Simulation summary

At the r2SCAN level, DyCuIn (P-62m) (remark: metallic, and in good metals electrons carry most of the heat) shows an electronic contribution to the thermal conductivity at 300 K (Wiedemann–Franz law) of 27 W/m·K, a bulk/shear modulus ratio of 1.92, a longitudinal sound velocity of 3.98 km s⁻¹, a S-wave velocity V_S of 2.21 km s⁻¹, a mean acoustic wave velocity of 2.46 km s⁻¹, a Debye temperature of 267 K and a minimum phonon thermal conductivity of 0.62 W/m·K.